DFT results

Ni$_3$S$_2$ (Im$\bar{3}$m), non-spin-polarized
functional: r²SCAN
crystal density: 6.11 g/cm^3
E$_{coh}$: 4.11 eV per atom
density of states at the Fermi energy: 0.941 per eV per atom
experiment: Ni3S2 (R32): cohesive energy 4.3 eV per atom; Ni3S2 (heazlewoodite, R32): density 5.82 g/cm³

CsMnO$_2$ (Cmcm)
functional: r²SCAN+rVV10
computed band gap E$_g$: 2.09 eV